Calculated properties

We ran HSE06 on Cs2Rb3AgSb2 (#166) and found that its calculated least direct gap is 1.73 eV and its calculated band gap with spin-orbit coupling is 1.45 eV. When HfI2 (#11) is calculated with HSE06, the calculated least direct gap is 0.90 eV. When scheelite-type ScPO4 is calculated with HSE06, the calculated least direct gap is 6.27 eV. We ran HSE06 on Cu3P (#221) and found that its calculated least direct gap is 1.27 eV.